Computed values

formula, theory, remark, activation energy from the adsorbed reactant [eV]
MoO(NH₂)Cl₂* dissociation to MoOCl₂* + NH₂* on β-Mo₂N(001) (Mo/N termination), rev-vdW-DF2, this method missed its lab check, 1.25